DFT results

PET-MAD-S 1.6 (machine-learned potential) gives BiAcK<sub>2</sub>S<sub>4</sub> in P2/m an E<sub>form</sub> of -1.54 eV/atom.
MACE-MPA-0 (machine-learned potential) gives Ag<sub>9</sub>Cr<sub>2</sub>Ti in P4/mmm an E<sub>form</sub> of 0.25 eV/atom.
r²SCAN gives AgRuNi2C in P4/mmm an E<sub>form</sub> of 0.25 eV/atom.
BLYP gives CsNaOsO4 in I-4 an E<sub>form</sub> of -1.64 eV/atom.
GGA-PBEsol gives YHfNO2 in I212121 an E<sub>form</sub> of -2.96 eV/atom.
PET-OMAD-S (machine-learned potential) gives BiBaBS<sub>4</sub> in C2/m an E<sub>form</sub> of -0.96 eV/atom.
SCAN gives Cd<sub>2</sub>B<sub>2</sub>SiO<sub>7</sub> in P-42<sub>1</sub>m (remark: doubtful: it includes the strain energy of another functional's geometry) an E<sub>form</sub> of -2.35 eV/atom.
HSE predicts that HgTe in F-43m (remark: doubtful: it includes the strain energy of another functional's geometry) has an E<sub>form</sub> of -0.27 eV/atom. In experiments on it, the formation enthalpy is -0.165 eV/atom (298 K).
r²SCAN predicts that CdCu<sub>2</sub>SiO<sub>4</sub> in Ama2 has an E<sub>form</sub> of -1.35 eV/atom.
GGA-PBEsol gives B5PAs2Sb2 in I-4m2 an E<sub>form</sub> of 0.14 eV/atom.
PET-OMat-S (machine-learned potential) gives Ni<sub>4</sub>Ru<sub>3</sub>Hf<sub>2</sub> in C2/m an E<sub>form</sub> of -0.27 eV/atom.
PET-OMat-S (machine-learned potential) predicts that ScSbSeTe<sub>2</sub> in R-3m (remark: doubtful: it includes the strain energy of another functional's geometry) has an E<sub>form</sub> of -0.75 eV/atom.
SOGGA gives SnCuNi<sub>3</sub>Ca<sub>2</sub>Si in P3m1 an E<sub>form</sub> of -0.36 eV/atom.
r²SCAN gives CrCu3 in I4/mmm an E<sub>form</sub> of 0.12 eV/atom.
r²SCAN gives TiCu<sub>2</sub>N<sub>2</sub> in P-3m1 an E<sub>form</sub> of -0.47 eV/atom.
LDA gives Bi<sub>4</sub>As<sub>2</sub>Te<sub>3</sub> in P-3m1 an E<sub>form</sub> of -0.12 eV/atom.
r²SCAN predicts that CSi<sub>5</sub> in R32 has an E<sub>form</sub> of 0.25 eV/atom.
rev-vdW-DF2 predicts that Mo<sub>3</sub>NbSe<sub>6</sub>Te<sub>2</sub> in P3m1 has an E<sub>form</sub> of -0.61 eV/atom.
GGA-PBEsol predicts that ordered Fe<sub>3</sub>Al<sub>2.5</sub>Ga<sub>1.5</sub> in Pm has an E<sub>form</sub> of -0.20 eV/atom.
LDA gives Ni<sub>2</sub>CoV<sub>2</sub>Si<sub>4</sub> in P3m1 an E<sub>form</sub> of -0.28 eV/atom.
r²SCAN predicts that Al<sub>2</sub>Fe<sub>5</sub>V in R-3m (remark: doubtful: the cell isn't fully relaxed) has an E<sub>form</sub> of -0.14 eV/atom.
HSE predicts that In<sub>7</sub>PBi<sub>4</sub>Sb<sub>2</sub> in R3m has an E<sub>form</sub> of -0.11 eV/atom.
SCAN+rVV10 predicts that BaCsP in F-43m has an E<sub>form</sub> of -0.71 eV/atom.
HSE gives SrPt2PbGe in P4/nmm (remark: doubtful: it includes the strain energy of another functional's geometry) an E<sub>form</sub> of -0.77 eV/atom.